Simulation summary

r²SCAN+U gives Ba2LaMoO6 in C2/m a heat of formation of -2.99 eV/atom.
DFT-r2SCAN gives Sr3NiFeO7 in I4mm (remark: the magnetic order is undecided) a magnetization M of 0.33 μB per atom.
DFT-r2SCAN gives NpOs2 in Fd-3m a magnetization M of 1.04 μB per atom. When NpOs2 (Fd-3m) is measured, the saturation moment per atom is 0.13 μB (Laves).
DFT-r2SCAN predicts that Ba2ZnIrO6 in Fm-3m, #225 has a magnetization M of 0.00 μB per atom.
DFT-r2SCAN predicts that LaNiB4 in Cmmm, #65 has a bulk modulus B of 163 GPa.
DFT-PBE gives MnTa3O6 in P6_3/mcm, #193 a magnetization M of 0.00 μB per atom.
DFT-PBE predicts that YPt in Pm-3m has a computed bandgap energy of 0.00 eV.
r²SCAN linear response gives AgFeS2 in I-42d, #122 a magnon bandwidth from linear-response theory of 168 meV, a Curie-Weiss temperature from linear response of -1312 K, a linear-response magnon speed of 67.5 km/s and a mean-field Néel temperature T_N from linear-response theory of 1338 K.
DFT-r2SCAN gives LiTcO(PO4) in Cmme, #67 a cell volume per atom of 10.6 Å³/atom.
r²SCAN+U fit to orders predicts that Li3NiOF3 in P4/mmm, #123 has a magnon bandwidth from energy mapping of 91 meV, a paramagnetic Curie temperature θp by total-energy mapping of magnetic orders of -350 K, a spin-wave velocity (total-energy mapping) of 38.0 km/s and a Néel temperature in the mean-field approximation from a fit to the energies of magnetic configurations of 337 K.
r²SCAN+U predicts that Na3Fe6O10 in P1, #1 has a mass density of 4.55 g/cm^3 and a signed distance to the hull of all other phases (positive above) of 48 meV per atom.
DFT-HSE06 gives LiCr5S8 in P-1, #2 a decrease in HSE06 Eg on switching to the FM configuration of 0.91 eV and a HSE06 energy gap of the FM spin configuration of 0.62 eV.